First-principles data

PuIn$_2$ (space group Fd$\bar{3}$m) / r²SCAN / spin polarization ratio near the Fermi energy 69.10 % / Hill shear modulus 33.13 GPa / polycrystalline Young's modulus (Hill) 83.94 GPa / elastic stiffness constant C$_{11}$ 106.5 GPa / elastic stiffness constant C$_{12}$ 36.72 GPa / elastic stiffness constant C$_{44}$ 32.02 GPa
NbRu$_2$Fe (space group P4/mmm) / PBEsol / net magnetic moment μ 1.0 μB per atom
FeMnO$_3$ (space group P2$_1$/m), at 8 gigapascals / r²SCAN / cell parameter a 5.179 angstrom / b-axis length 2.866 angstrom / lattice parameter c 6.648 angstrom / crystallographic density D$_x$ 5.430 g cm⁻³ / mean nearest-neighbour (NN) spacing 1.903 angstrom / shortest O–X distance (X in the first shell) 1.862 angstrom [experiment: FeMnO3 (bixbyite, Ia-3) at ambient pressure: density 4.945 g/cm³]
cubic BaPbO$_3$ (space group Pm$\bar{3}$m) / PBEsol / DOS within ~0.2 eV of E$_F$ 0.387 states/eV per atom
Fe$_7$Mn (space group Cmmm) / MACE-MPA-0 (machine-learned potential) / mean atomic volume 12 A^3/atom
Ba2SrPbS4 (space group P2/m) / PBEsol (remark: without LO-TO splitting) / highest Γ-point phonon frequency 234 cm^-1
Sc$_5$P$_4$S (space group I4/mmm), at 9 gigapascals / PBEsol / calculated band gap E$_g$ 0.0 eV
Co$_2$Pt$_7$ (space group P$\bar{3}$1m), same cell size and shape as Rh$_2$Pt$_7$ / r²SCAN / DOS within ~0.2 eV of E$_F$ 0.820 states/eV per atom / spin polarization ratio near the Fermi energy -37.29 % / max. atomic spin moment m$_s$ 2.300 μ_B